DFT results

* ScAlN2 (R-3m): rev-vdW-DF2 ΔEf -1.76 eV/atom
* Cs₂CuYCl₆ (Fm3̄m): PET-MAD-S 1.6 (machine-learned potential) ΔEf -2.14 eV/atom
* B2 titanium monoaluminide (Pm3̄m): LDA ΔEf -0.29 eV/atom [measured: TiAl (L10 (γ), P4/mmm): formation enthalpy -75.3 kJ/mol (298 K)]
* GeS (P63/mmc): PBE (remark: doubtful: it includes the strain energy of another functional's geometry) ΔEf -0.13 eV/atom [measured: GeS (orthorhombic, Pnma): formation enthalpy -69 kJ/mol]
* C15 CaIr₂: PBE (remark: doubtful: it includes the strain energy of another functional's geometry) ΔEf -0.41 eV/atom
* CsRbPt₃S₄ (Cmmm): LAK (remark: doubtful: it includes the strain energy of another functional's geometry) ΔEf -0.97 eV/atom
* TiMoSeTe₃ (P3m1): vdW-DF-cx (remark: doubtful: it includes the strain energy of another functional's geometry) ΔEf -0.50 eV/atom
* PbHgTe₂ (R3̄m): WC (remark: doubtful: it includes the strain energy of another functional's geometry) ΔEf -0.18 eV/atom